Computed values

Q: What does rev-vdW-DF2 give for Al(CH3)2Cp adsorbed on Al-terminated γ-TiAl(110) (remark: some starts fell apart, so it may be short-lived)?
A: The adsorption-induced change in zero-point energy is 0.01 eV, the net atoms-in-molecules (AIM) charge of the adsorbate is -1.01 e, the ΔWF on adsorption, 1.37 nm² per adsorbate is -0.39 eV and the top harmonic vibrational frequency of the adsorbed species is 3135 cm⁻¹.

Task: estimate the B2GP-PLYP-D3(BJ)//ωB97X-D3(BJ) result for electron-attachment-induced NiPr₂ loss from gas-phase InCl₂(NiPr₂) giving InCl₂⁻ (remark: not checked against measurements).
Answer: thermochemical threshold at 0 K -0.84 eV

Q: What does DD-PBE0 give for O_i defect in amorphous In-Zn oxide, cation ratio In:Zn = 2:1 (at a site where it rests at charge 0 as a peroxide ion, with O bonded to In at 2.26 Å, In at 2.31 Å, In at 2.34 Å, and O bonded to In at 2.22 Å, In at 2.33 Å, Zn at 2.47 Å, Fermi level at the conduction band minimum, against ½O2) (remark: a learned potential made the glass; not checked against measurements, and a related check on crystals missed; a single hole may be bound too weakly; one site in one model)?
A: The energy of formation for charge state -1 is 0.03 eV.

Task: estimate the RPBE result for the Σ29 (423)[11-2] symmetric tilt grain boundary in fcc Au (remark: not checked against measurements).
Answer: work of separation 0.90 J m-2